Simulation summary

We ran r2SCAN on CaGdAlO4 (calcium gadolinium aluminum oxide) [I4mm, #107] and found that its mean spins with what they induce (Gd) is 7 μB.
When CrRhSbO6 [P42nm] is calculated with r2SCAN, the mean spins with what they induce (Cr) is 2.52 μB and the mean spins with what they induce (Rh) is 0.52 μB.